## SrNi$_{4}$In in F-43m
r²SCAN results
volume magnetization μ$_{0M}$: 0.10 T
Fermi-level spin polarization: -41 %

## AuRhSe$_{2}$ in R-3m
r2SCAN + SOC results
valence-band spin-splitting energy: 0.00 meV
valence-band spin-splitting constant: 0.00 eV Å
CB spin splitting: 0.00 meV
conduction band spin splitting parameter α$_{c}$: 0.00 eV Å

## Cu$_{6}$Ga$_{2}$Al in C2/m
r²SCAN results
average Bader volume of Cu: 12.8 Å³
average Bader volume of Ga: 13.7 Å³
average Bader volume of Al: 8.0 Å³

## CaAg8Al4 in I4/mmm
r²SCAN results
magnitude of the Al quadrupole coupling constant: 2.61 MHz
highest Al NQR frequency: 0.780 MHz